Compound & Space group & System & Theory & Remark & Result \\
\hline
Ba$_3$SrPd$_4$Te$_4$ & C2 & +1.5% biaxial strain in (010), no Poisson relaxation & r2SCAN & - & harmonic mean of the directional hole effective masses 0.198 m_e; strain energy E$_s$ 4.463 meV atom⁻¹; average in-plane stress (tensile positive) 1.682 GPa \\
ordered Sr$_{0.5}$Ba$_{0.5}$O$_2$ & C2/m & - & HLE17 & doubtful & harmonic mean of the directional hole effective masses 3.728 m_e \\
Cs$_2$ZrClBr$_5$ & I4mm & - & PBEsol & doubtful & harmonic mean of the directional hole effective masses 1.198 m_e \\
PbHgS$_2$ & P2$_1$/m & - & r2SCAN+rVV10 & - & harmonic mean of the directional hole effective masses 0.812 m_e \\
Ag$_2$CdSiS$_2$Se$_2$ & C2 & under uniaxial strain of +0.8% in the [010] direction & r2SCAN+D3(BJ) & - & harmonic mean of the directional hole effective masses 1.056 m_e \\
Ag$_2$CdSiS$_3$Te & Cm & - & PBEsol & - & harmonic mean of the directional hole effective masses 0.687 m_e \\
C18H18Cl2N2O2 & P-1 & -3% biaxial strain in the (010) plane & rVV10 & doubtful & harmonic mean of the directional hole effective masses 3.531 m_e \\
beta-Li3N & P63/mmc & - & PBEsol & - & harmonic mean of the directional hole effective masses 1.148 m_e \\